Calculated properties

Calculations on an O atom (bonded to 3 In and 1 Ga at 2.02 to 2.30 Å) in amorphous In-Ga-Zn oxide (In:Ga:Zn = 4:1:1) (defect-free, quenched sample 4) with r2SCAN with semicore states (remark: such values missed their lab check; a learned potential made the glass) yield a ¹⁷O quadrupolar coupling constant C_Q of -2.21 MHz.

With LAK on r2SCAN geometries, we obtain for an O atom (bonded to 3 In and 1 Zn; 3.20 Å from the defect) at an O vacancy holding two H (charge +2; as one H on metal and a hydroxyl; the missing O was bonded to 4 In and 1 Zn; nearest metals Zn at 2.0 Å, In at 2.3 Å, In at 2.6 Å, In at 2.7 Å and In at 2.8 Å) in a-InZnO (In:Zn = 5:1) (remark: such values missed their lab check; a learned potential made the glass) a ¹⁷O quadrupolar coupling constant C_Q of -2.89 MHz.

Calculations on an O atom (bonded to 1 Ga and 2 Zn; 3.31 Å from the defect) at interstitial H (charge -1; as H on metal; nearest metals Ga at 1.6 Å, Zn at 2.1 Å, In at 2.7 Å, Zn at 3.2 Å and Ga at 3.3 Å) in a-InGaZnO (In:Ga:Zn = 1:3:6) with LAK on r2SCAN geometries (remark: such values missed their lab check; a learned potential made the glass; usually not the lowest form at this charge; includes a lasting rearrangement of the glass) yield a ¹⁷O quadrupolar coupling constant C_Q of 3.61 MHz.

Calculations on an O atom (bonded to 3 In and 1 Zn; 3.55 Å from the defect) at interstitial H (charge -1; as H on metal; nearest metals In at 1.8 Å, Ga at 2.6 Å, Zn at 2.7 Å, Zn at 2.7 Å and In at 2.7 Å) in a-InGaZnO (In:Ga:Zn = 2:1:1) with HSE06 on r2SCAN geometries (remark: such values missed their lab check; a learned potential made the glass; usually not the lowest form at this charge; includes a lasting rearrangement of the glass) yield a ¹⁷O quadrupolar coupling constant C_Q of 1.90 MHz.

With HSE06 on r2SCAN geometries, we obtain for an O atom (bonded to 3 Ga; 1.73 Å from the defect) at interstitial H (charge -1; as a hydroxyl; nearest metals Ga at 2.6 Å, Ga at 2.6 Å, Ga at 2.7 Å, Ga at 2.8 Å and Ga at 2.8 Å) in a-InGaO (In:Ga = 1:5) (remark: such values missed their lab check; a learned potential made the glass; metals trap two of the electrons, and in HSE06 such forms are almost never as stable as charge +1; includes a lasting rearrangement of the glass) a ¹⁷O quadrupolar coupling constant C_Q of 4.09 MHz.

With LAK on r2SCAN geometries, we obtain for an O atom (bonded to 2 In and 2 Zn; 2.57 Å from the defect) at interstitial H (charge -1; as H on metal; nearest metals In at 2.0 Å, In at 2.1 Å, Zn at 2.4 Å, Zn at 2.6 Å and Zn at 2.7 Å) in a-InZnO (In:Zn = 1:3) (remark: such values missed their lab check; a learned potential made the glass; usually not the lowest form at this charge) a ¹⁷O quadrupolar coupling constant C_Q of 3.39 MHz.

Calculations on an O atom (bonded to 2 In and 1 Ga; 3.20 Å from the defect) at interstitial H (charge -1; as H on metal; nearest metals Ga at 1.8 Å, In at 1.9 Å, Ga at 2.7 Å, Zn at 3.0 Å and In at 3.1 Å) in glassy InGaZnO<sub>4</sub> with HSE06 on r2SCAN geometries (remark: such values missed their lab check; a learned potential made the glass; usually not the lowest form at this charge) yield a ¹⁷O quadrupolar coupling constant C_Q of 6.50 MHz.

Calculations on an O atom (bonded to 3 In at 2.05 to 2.19 Å) in glassy In<sub>2</sub>O<sub>3</sub> (quenched, defect-free, sample ID 3) with HSE06 on r2SCAN geometries (remark: such values missed their lab check; a learned potential made the glass) yield a ¹⁷O quadrupolar coupling constant C_Q of 5.09 MHz.

With HSE06 on r2SCAN geometries, we obtain for an O atom (bonded to 4 In; 3.36 Å from the defect) at interstitial H (charge +1; as a hydroxyl; nearest metals Zn at 2.3 Å, In at 2.6 Å, In at 2.7 Å, In at 2.7 Å and Zn at 3.0 Å) in a-InGaZnO (In:Ga:Zn = 5:1:3) (remark: such values missed their lab check; a learned potential made the glass) a ¹⁷O quadrupolar coupling constant C_Q of -1.78 MHz.

With HSE06 on r2SCAN geometries, we obtain for an O atom (bonded to 1 In and 3 Zn; 3.09 Å from the defect) at an O vacancy (charge +2; the missing O was bonded to 1 In, 1 Ga and 2 Zn; nearest metals Ga at 1.9 Å, In at 2.4 Å, Zn at 2.4 Å, Zn at 2.9 Å and Zn at 3.0 Å) in a-InGaZnO (In:Ga:Zn = 3:1:2) (remark: such values missed their lab check; a learned potential made the glass; includes a lasting rearrangement of the glass) a ¹⁷O quadrupolar coupling constant C_Q of 4.89 MHz.

With r²SCAN, we obtain for an O atom (neighbours In at 2.02 Å (which has 6 O), In at 2.04 Å (5 O), In at 2.06 Å (4 O); 2.4 Å from the defect) at interstitial H (charge -1; as H on metal; nearest metals In at 1.9 Å, In at 2.0 Å, In at 3.2 Å, In at 3.4 Å and In at 3.5 Å) in a-InGaO (In:Ga = 3:1) (remark: such values missed their lab check; a learned potential made the glass; usually not the lowest form at this charge) a ¹⁷O quadrupolar coupling constant C_Q of 5.57 MHz and an EFG tensor asymmetry of 0.41.

Calculations on an O atom (bonded to 3 Ga at 1.86 to 2.05 Å) in glassy Ga<sub>2</sub>O<sub>3</sub> (quenched, defect-free, sample ID 3) with HSE06 on r2SCAN geometries (remark: such values missed their lab check; a learned potential made the glass) yield a ¹⁷O quadrupolar coupling constant C_Q of 6.62 MHz.

With r²SCAN, we obtain for an O atom (bonded to 1 In and 3 Zn; 3.08 Å from the defect) at an O vacancy holding one H (charge -1; as H on metal; the missing O was bonded to 4 Zn; nearest metals Zn at 1.8 Å, Zn at 1.9 Å, Zn at 2.1 Å, Zn at 2.7 Å and Zn at 3.1 Å) in a-InZnO (In:Zn = 1:5) (remark: such values missed their lab check; a learned potential made the glass; it may ionize in a larger cell; metals trap two of the electrons, and in HSE06 such forms are almost never as stable as charge +1) a ¹⁷O quadrupolar coupling constant C_Q of 5.71 MHz and an EFG tensor asymmetry of 0.22.

With r²SCAN, we obtain for an O atom (neighbours In at 2.11 Å (which has 6 O), In at 2.11 Å (6 O), In at 2.14 Å (5 O); 3.44 Å from the defect) at interstitial H (charge -1; as H on metal; nearest metals In at 1.9 Å, In at 2.0 Å, Zn at 3.1 Å, Zn at 3.2 Å and In at 3.3 Å) in a-InGaZnO (In:Ga:Zn = 2:1:2) (remark: such values missed their lab check; a learned potential made the glass; the structure isn't a minimum in HSE06; usually not the lowest form at this charge) a ¹⁷O quadrupolar coupling constant C_Q of 4.73 MHz and an EFG tensor asymmetry of 0.17.

Calculations on an O atom (bonded to 2 In and 1 Ga; 3.32 Å from the defect) at an O vacancy holding one H (charge +1; as H on metal; the missing O was bonded to 3 In and 1 Ga; nearest metals Ga at 2.1 Å, In at 2.2 Å, In at 2.3 Å, In at 2.6 Å and Zn at 3.6 Å) in a-InGaZnO (In:Ga:Zn = 3:2:1) with LAK on r2SCAN geometries (remark: such values missed their lab check; a learned potential made the glass) yield a ¹⁷O quadrupolar coupling constant C_Q of 5.21 MHz.

Calculations on an O atom (bonded to 4 In at 2.07 to 2.42 Å) in a-InGaZnO (In:Ga:Zn = 5:1:6) (quenched, defect-free, sample ID 3) with r²SCAN (remark: such values missed their lab check; a learned potential made the glass) yield a ¹⁷O quadrupolar coupling constant C_Q of 2.24 MHz and an EFG tensor asymmetry of 0.23.

With HSE06 on r2SCAN geometries, we obtain for an O atom (neighbours Ga at 1.81 Å (which has 4 O), In at 2.08 Å (5 O), In at 2.20 Å (6 O); 2.58 Å from the defect) at interstitial H (charge -1; as H on metal; nearest metals In at 1.8 Å, Ga at 2.7 Å, In at 2.8 Å, Ga at 2.9 Å and Ga at 3.1 Å) in a-InGaO (In:Ga = 1:1) (remark: such values missed their lab check; a learned potential made the glass; usually not the lowest form at this charge) a ¹⁷O quadrupolar coupling constant C_Q of 4.93 MHz and an EFG tensor asymmetry of 0.14.

Calculations on an O atom (bonded to 3 In and 1 Ga; 3.94 Å from the defect) (the lower in coupling of 2 such) at an O vacancy holding two H (charge +2; as one H on metal and a hydroxyl; the missing O was bonded to 4 In; nearest metals In at 2.1 Å, In at 2.3 Å, In at 2.6 Å, In at 2.6 Å and In at 3.3 Å) in amorphous In-Ga-Zn oxide (In:Ga:Zn = 4:2:3) with HSE06 on r2SCAN geometries (remark: such values missed their lab check; a learned potential made the glass) yield a ¹⁷O quadrupolar coupling constant C_Q of -1.91 MHz.

Calculations on an O atom (bonded to 1 In and 3 Zn; 3.49 Å from the defect) at interstitial H (charge +1; as a hydroxyl; nearest metals Zn at 2.5 Å, Zn at 2.6 Å, In at 2.6 Å, In at 2.6 Å and Zn at 2.8 Å) in amorphous In-Zn oxide (In:Zn = 1:2) with LAK on r2SCAN geometries (remark: such values missed their lab check; a learned potential made the glass) yield a ¹⁷O quadrupolar coupling constant C_Q of -1.79 MHz.

Calculations on an O atom (bonded to 1 In and 3 Zn at 2.01 to 2.12 Å) in a-InGaZnO (In:Ga:Zn = 1:1:4) (quenched, defect-free, sample ID 2) with LAK on r2SCAN geometries (remark: such values missed their lab check; a learned potential made the glass) yield a ¹⁷O quadrupolar coupling constant C_Q of 2.76 MHz.

With r²SCAN, we obtain for an O atom (bonded to 1 Ga and 3 Zn at 1.91 to 2.03 Å) in amorphous In-Ga-Zn oxide (In:Ga:Zn = 1:1:2) (defect-free, quenched sample 1) (remark: such values missed their lab check; a learned potential made the glass; the sign means little, as η is near 1) a ¹⁷O quadrupolar coupling constant C_Q of 3.71 MHz and an EFG tensor asymmetry of 0.92.